DFT results

At the r²SCAN level, Mg3SbAs (space group No. 12) (remark: doubtful: the cell and its end members may not have kept one structure) shows a formation energy referenced to the P-3m1 phases of Mg3Sb2 and Mg3As2 of 22.34 meV/atom.